Computed values

Formula	Symmetry	Case	Functional	Result
cubic GaAs(100) on top of tetragonal CaHI(001)	-	-	r2SCAN+rVV10 with HSE06 band edges	valence-band edge of GaAs above that of CaHI 2.17 eV; conduction-band edge of GaAs above that of CaHI -0.435 eV
cubic BaF₂(110) on top of TiO₂(110) [P4₂/mnm]	-	-	r2SCAN+rVV10 with HSE06 band edges	valence-band edge of BaF₂ above that of TiO₂ -1.65 eV; conduction-band edge of BaF₂ above that of TiO₂ 3.81 eV
Fm-3m SrTe(100) on Fm-3m CaO(100), fit 2	-	-	r2SCAN+rVV10 with HSE06 band edges	valence-band edge of SrTe above that of CaO 1.50 eV; conduction-band edge of SrTe above that of CaO -1.61 eV
Hf2 Os1 Zn1	Fm3̄m, No. 225	partner: sapphire(0001)	DFT-r2SCAN	r2SCAN-calculated adhesion work of the interface with (0001) sapphire 3.32 J/m²